Simulation summary

Compound & Symmetry & Functional & Result \\
\hline
NiFeP & P4/nmm, no. 129 & r²SCAN & NN Fe–P separation 2.20 angstrom; NN Ni–P separation 2.26 angstrom \\
BiLa4SbSe2 & P2/m, no. 10 & r2SCAN+rVV10 & NN La–Se separation 3.10 angstrom; NN La–Sb separation 3.21 angstrom; NN La–Bi separation 3.23 angstrom \\